Simulation summary

[DFT-r2SCAN] TiZn16 [No. 63]: permittivity at 633 nm (ε1) = -8.0, permittivity at 633 nm (ε2) = 42
[DFT-r2SCAN] Ca3PtCu [No. 59]: permittivity at 633 nm (ε1) = -8.0, permittivity at 633 nm (ε2) = 9.2
[DFT-r2SCAN] SrCa2RhIn [P4/mmm]: permittivity at 633 nm (ε1) = -0.22, permittivity at 633 nm (ε2) = 11
[DFT-r2SCAN] NiPtP [P21/m]: permittivity at 633 nm (ε1) = -2.8, permittivity at 633 nm (ε2) = 15
[DFT-r2SCAN] ordered Mg0.5Zn0.5Al7 [No. 38]: permittivity at 633 nm (ε1) = -60, permittivity at 633 nm (ε2) = 18
[DFT-r2SCAN] La2MgAlN [P4/mmm]: permittivity at 633 nm (ε1) = 2.3, permittivity at 633 nm (ε2) = 19
[DFT-r2SCAN] CrIr3 [No. 194]: permittivity at 633 nm (ε1) = 19, permittivity at 633 nm (ε2) = 41
[DFT-r2SCAN] CoNiRh [No. 44]: permittivity at 633 nm (ε1) = -14, permittivity at 633 nm (ε2) = 28
[DFT-r2SCAN] LaPd2Zn10 [No. 69]: permittivity at 633 nm (ε1) = -11, permittivity at 633 nm (ε2) = 15
[DFT-r2SCAN] Zr5Sn3N [P63/mcm]: permittivity at 633 nm (ε1) = 5.6, permittivity at 633 nm (ε2) = 18
[r²SCAN+rVV10] Sr2SnSb4 [No. 115]: permittivity at 633 nm (ε1) = 4.3, permittivity at 633 nm (ε2) = 9.2
[DFT-r2SCAN] Pd8Al2Se [No. 123]: permittivity at 633 nm (ε1) = -11, permittivity at 633 nm (ε2) = 24
[DFT-r2SCAN] NiPdCu2 [No. 123]: permittivity at 633 nm (ε1) = -12, permittivity at 633 nm (ε2) = 19
[DFT-r2SCAN] KSrB12 [No. 225]: permittivity at 633 nm (ε1) = 2.5, permittivity at 633 nm (ε2) = 0.43
[DFT-r2SCAN] BaSrCuGe3 [Fmmm]: permittivity at 633 nm (ε1) = 7.8, permittivity at 633 nm (ε2) = 15
[DFT-r2SCAN] BaPdAl9 [No. 194]: permittivity at 633 nm (ε1) = -12, permittivity at 633 nm (ε2) = 35